When Fe2CoPdNi4 [C2/m] (+1.5% uniaxial strain along [010]) is calculated with DFT (PBE), the volume is 11.8 Å³ per atom.